| Crystal | Space group | Case | Functional | Remark | Result |
|---|---|---|---|---|---|
| tetragonal ordered In0.5Al0.5P | No. 115 | uniaxial ε_[001] = +2.4%, ε_⊥ = 0 | DFT (LDA) | - | ΔE vs. the undeformed cell 4.421 meV atom⁻¹; uniaxial stress σ (positive in tension) 2.644 GPa |
| monoclinic Na2LaYO4 | No. 12 | uniaxially strained by -3% along [100] | SevenNet-l3i5 (machine-learned potential) | - | ΔE vs. the undeformed cell 3.626 meV atom⁻¹; uniaxial stress σ (positive in tension) -2.499 GPa |
| trigonal HfZr2TaN4 | No. 156 | (0001) plane strained biaxially by -1.5% | PET-OMAD-S (machine-learned potential) | - | ΔE vs. the undeformed cell 8.437 meV atom⁻¹; avg. in-plane stress (+ = tension) -7.974 GPa |
| rhombohedral ordered HgSe0.5Te0.5 | No. 160 | uniaxially strained by -2% along [0001] | PBE+D3 | - | ΔE vs. the undeformed cell 1.795 meV atom⁻¹; uniaxial stress σ (positive in tension) -0.844 GPa |
| tetragonal ordered Cd0.5Hg0.5Se | No. 115 | (001) plane strained biaxially by -1% | Stillinger-Weber (force field) | - | ΔE vs. the undeformed cell 1.372 meV atom⁻¹; avg. in-plane stress (+ = tension) -0.795 GPa |
| monoclinic RuO4 | No. 15 | uniaxially strained by -0.8% along [001] | rev-vdW-DF2 | - | ΔE vs. the undeformed cell 0.158 meV atom⁻¹; uniaxial stress σ (positive in tension) -0.166 GPa |
| SrCaVO4 | I4mm | -2.4% uniaxial strain along [001], other dimensions held | DFT-PBEsol | doubtful | ΔE vs. the undeformed cell 6.185 meV atom⁻¹ |
| zinc-blende GaAs | F-43m | +3% uniaxial strain along [110] | DFT (LDA) | - | ΔE vs. the undeformed cell 6.883 meV atom⁻¹; uniaxial stress σ (positive in tension) 3.196 GPa |
| orthorhombic TiTaSi4 | No. 22 | (001) plane strained biaxially by -1.5% | SevenNet-l3i5 (machine-learned potential) | - | ΔE vs. the undeformed cell 5.770 meV atom⁻¹; avg. in-plane stress (+ = tension) -4.306 GPa |
| Hf7V | P-6m2 | -1% biaxial strain in the (0001) plane | PET-OMAD-S (machine-learned potential) | - | ΔE vs. the undeformed cell 2.048 meV atom⁻¹; avg. in-plane stress (+ = tension) -1.597 GPa |
| orthorhombic SrH4O3 | No. 26 | (100) biaxial strain, ε_∥ = +1.6%, ε_⊥ = 0 | optB88-vdW | - | ΔE vs. the undeformed cell 1.607 meV atom⁻¹; avg. in-plane stress (+ = tension) 1.656 GPa |
| NaLiFe2F6 | Amm2 | +0.5% uniaxial strain along [100] | SevenNet-l3i5 (machine-learned potential) | doubtful: it relaxed to a cell whose proportions differ from the given one's by over 8% | ΔE vs. the undeformed cell 0.066 meV atom⁻¹; uniaxial stress σ (positive in tension) 0.355 GPa |
| orthorhombic KNa2Cl3 | No. 71 | uniaxially strained by +1% along [100] | DFT (LDA) | - | ΔE vs. the undeformed cell 0.228 meV atom⁻¹; uniaxial stress σ (positive in tension) 0.317 GPa |
| monoclinic In6AlAs7 | No. 8 | uniaxially strained by +0.8% along [100] | DFT-PBEsol | - | ΔE vs. the undeformed cell 0.302 meV atom⁻¹; uniaxial stress σ (positive in tension) 0.440 GPa |
| ReO3-type WO3 | - | (001) plane strained biaxially by +2.4% | DFT (LDA) | - | ΔE vs. the undeformed cell 32.42 meV atom⁻¹; avg. in-plane stress (+ = tension) 15.20 GPa |
| BiOI | - | isolated sheet, +3% uniaxial strain along the shortest lattice vector | DFT-PBE | - | ΔE vs. the undeformed cell 5.394 meV atom⁻¹; σ_2D (uniaxial, tensile positive) 2.056 N/m |
| orthorhombic CdInAlO4 | No. 74 | +2.25% shear deformation between [001] and [100] | SevenNet-l3i5 (machine-learned potential) | - | ΔE vs. the undeformed cell 1.516 meV atom⁻¹; τ 1.718 GPa |
| anti-CdCl2-type Cs2O | - | (0001) plane strained biaxially by -1.2% | r²SCAN+D3(BJ) | - | ΔE vs. the undeformed cell 0.825 meV atom⁻¹; avg. in-plane stress (+ = tension) -0.346 GPa |
| cubic LaH3 | - | uniaxially strained by +0.5% along [110] | DFT-PBE | - | ΔE vs. the undeformed cell 0.036 meV atom⁻¹; uniaxial stress σ (positive in tension) 0.244 GPa |
| rhombohedral ordered LiTa0.5Nb0.5O3 | No. 148 | uniaxially strained by +1.5% along [1-100] | SevenNet-l3i5 (machine-learned potential) | - | ΔE vs. the undeformed cell 1.482 meV atom⁻¹; uniaxial stress σ (positive in tension) 2.864 GPa |
| 2H-SnS2 | P-3m1 | -2.4% biaxial strain in the (0001) plane | r²SCAN+D3(BJ) | - | ΔE vs. the undeformed cell 14.64 meV atom⁻¹; avg. in-plane stress (+ = tension) -4.351 GPa |
| cubic ordered Al2Mg0.5Zn0.5O4 | No. 216 | (111) plane strained biaxially by +1% | rigid-ion Morse (force field) | - | ΔE vs. the undeformed cell 2.427 meV atom⁻¹; avg. in-plane stress (+ = tension) 4.117 GPa |
| monoclinic ordered Sr0.5Ca0.5Al2Si2 | No. 10 | (001) plane strained biaxially by -3% | RPBE | - | ΔE vs. the undeformed cell 20.28 meV atom⁻¹; avg. in-plane stress (+ = tension) -5.136 GPa |
| tetragonal Na2Si2O5 | No. 123 | (100) plane strained biaxially by +0.5% | DFT-PBEsol | - | ΔE vs. the undeformed cell -0.349 meV atom⁻¹; avg. in-plane stress (+ = tension) -1.500 GPa |
| cubic ordered InP0.25As0.75 | No. 215 | uniaxial ε_[111] = +1.6%, ε_⊥ = 0 | PET-OMAD-S (machine-learned potential) | - | ΔE vs. the undeformed cell 2.270 meV atom⁻¹; uniaxial stress σ (positive in tension) 1.630 GPa |
| monoclinic GeSiN2O | No. 9 | uniaxially strained by +2% along [010] | BLYP | - | ΔE vs. the undeformed cell 2.765 meV atom⁻¹; uniaxial stress σ (positive in tension) 3.263 GPa |
| rhombohedral Al4C3 | No. 166 | uniaxially strained by +2% along [0001] | DFT-PBEsol | - | ΔE vs. the undeformed cell 4.886 meV atom⁻¹; uniaxial stress σ (positive in tension) 6.736 GPa |
| ScTe2Sb3Se | R3m | -2% biaxial strain in the (10-10) plane | DFT-PBE | - | ΔE vs. the undeformed cell 4.794 meV atom⁻¹; avg. in-plane stress (+ = tension) -1.303 GPa |
| orthorhombic CoNi2Si6 | No. 71 | (001) plane strained biaxially by -1.5% | MACE-MPA-0 (machine-learned potential) | - | ΔE vs. the undeformed cell 5.675 meV atom⁻¹; avg. in-plane stress (+ = tension) -4.727 GPa |
| beta-Si3N4 | No. 176 | (0001) biaxial strain, ε_∥ = +2.4%, ε_⊥ = 0 | MACE-MPA-0 (machine-learned potential) | - | ΔE vs. the undeformed cell 20.96 meV atom⁻¹; avg. in-plane stress (+ = tension) 12.52 GPa |
| rhombohedral KScO2 | No. 166 | (0001) plane strained biaxially by -1.6% | DFT-PBE | - | ΔE vs. the undeformed cell 6.438 meV atom⁻¹; avg. in-plane stress (+ = tension) -4.431 GPa |
| Mg2Zn3O5 | R-3m | +2% uniaxial strain along [11-20], other dimensions held | PET-OMAD-S (machine-learned potential) | - | ΔE vs. the undeformed cell 3.432 meV atom⁻¹; uniaxial stress σ (positive in tension) 5.511 GPa |